DFT results

the gas-phase DEA reaction BiOCl + e⁻ → BiO + Cl⁻ was studied in r2SCAN-D4//ωB97X-D3(BJ) (remark: not checked against measurements), where its thermochemical threshold E$_{th}$(0 K) equals -0.60 eV. The reaction O-H* + (O)2InMe* → (O)3In* + CH4 (later ligand exchange; following O-H* + InMe3 → O-InMe2* + CH4 and then O-H* + O-InMe2* → (O)2InMe* + CH4; the grafted In is bonded to two O of the surface) on amorphous SiO$_{2}$ with 4.1×10¹⁴ OH/cm² (1.45 nm² cell) was studied in transition-state theory on RPBE//r2SCAN+rVV10 (remark: r2SCAN+rVV10 missed its lab check on barriers; may be largely strain; one patch of a glass that a learned potential made), where its log10 k$_{IS}$→TS (k in s⁻¹, IS = start of the path) at 100 °C equals -5.8, its log10 k$_{IS}$→TS (k in s⁻¹, IS = start of the path) at 200 °C equals -2.0, its log10 k$_{IS}$→TS (k in s⁻¹, IS = start of the path) at 300 °C equals 0.5 and its log10 k$_{IS}$→TS (k in s⁻¹, IS = start of the path) at 400 °C equals 2.3. Within RPBE//r2SCAN+rVV10, the reaction NH3(g) → NH2* + H* (dissociative adsorption; NH2 goes to the Al atom and H to the N atom) at two bonded surface atoms (bare Al and bare N) on clean AlN(11$\bar{2}$0) surface (1.07 nm² cell) (remark: not checked against measurements) is found to have an E$_{ads}$ of the unreacted molecule (negative = bound) of -1.36 eV and an energy change on going from the separated reactants to the product of -1.02 eV. the gas-phase dissociative ionization e⁻ + ZrCl3(NEt2) → ZrCl2(NEt2)⁺ (rearranged) + Cl + 2 e⁻ was studied in ωB97M-V//ωB97X-D3(BJ) (remark: not checked against measurements), where its thermochemical threshold E$_{th}$(0 K) equals 11.52 eV.